Simulation summary

Formula, Case, Functional, Remark, Hf-177 isotropic HFCC [MHz], ¹⁷⁷Hf anisotropic hyperfine parameter b (A∥ = a + 2b) [MHz]
m-HfO2, "O monovacancy, charge +1, spin 1/2, on the O site with 3 Hf at a mean 2.08 Å, about C1 symmetry, nucleus: Hf with 6 O at 2.03 to 2.22 Å, with the most spin", PBEsol on HSE06 geometries, "hardly checked against measurements for such a metal; the orbital term is left out, and may be large; the isotropic part lacks core polarization", 149, 12.5